First-principles data

compound, space group, case, method, remark, result
ordered Mg0.25Zn0.75Se, P-43m, -, vdW-DF3-opt2, -, electron effective mass 0.11 m_e
Ga2In2STe3, P3m1, +3% equibiaxial strain in (0001), rVV10, without LO-TO splitting, highest zone-center phonon 253 cm-1
MgSrO2, P3121, lattice fixed to that of BaMgO2, r2SCAN+D3(BJ)-ATM, -, lowest optical phonon at the zone centre (negative if imaginary) 59.76 cm⁻¹; mean electronic relative permittivity 3.116; long-wavelength refractive index (mean over directions) 1.765; birefringence (extraordinary less ordinary index) 0.014
CuAlTi2, P4/mmm, -, optB86b-vdW+SOC, -, calculated band gap 0.00 eV
Re4CoNiSn6, Immm, -, optPBE-vdW, -, density of states within about 0.4 eV of the Fermi level 0.714 states/eV per atom
CuPt2, I4/mmm, -, HSE06, -, volume 14.1 Å³/atom
AlHg2, P63mc, -, rMS-RPBEl, -, formation energy 0.07 eV/atom
AlAgAu2, R-3m, -, LDA, -, density of states within about 0.2 eV of the Fermi level 0.235 states/eV per atom; mean Fermi velocity 8.701 10⁵ m/s